DFT results

Cu2HgSnS2Se2 in P1
functional: HSE06 hybrid DFT
remark: doubtful: it includes the strain energy of another functional's geometry
total-energy difference E − E(ordered Fmm2): 14.22 meV per atom

Hg1 Li2 S2 Se2 Si1 in Ama2, orthorhombic
functional: DFT-LDA
remark: doubtful: it includes the strain energy of another functional's geometry
total-energy difference E − E(ordered Fmm2): 11.30 meV per atom